| crystal | space group | case | functional | result | measured |
|---|---|---|---|---|---|
| orthorhombic Li5CuS3 | Amm2, orthorhombic | - | HSE06 | calculated least direct gap 4.03 eV; density 2.57 g/cm³; energy above competing phases 53 meV/atom | - |
| Rb2TiF6 | P-3m1 | - | HSE06 | calculated least direct gap 7.23 eV | - |
| tetragonal BaMnAsH | P4/nmm, tetragonal | - | r2SCAN | calculated band gap 1.1 eV | - |
| monoclinic K2CoO3 | C2/m, monoclinic | - | r2SCAN | net moment 0.0 μB per atom | - |
| monoclinic Ni3Sb2Te2 | Cm, monoclinic | - | r2SCAN | volume 20 Å³ per atom | - |
| rhombohedral BaYb4O5 | R-3m, rhombohedral | - | r2SCAN | volume 15 Å³ per atom | - |
| KMnO4 | I41/a | no spin | PBE | energy of formation -1.6 eV per atom | KMnO4 (Pnma): formation enthalpy -1.446 eV/atom (298.15 K) |
| monoclinic Cs4Sn3I2Br10 | C2/m, monoclinic | - | r2SCAN | net moment 0.0 μB per atom | - |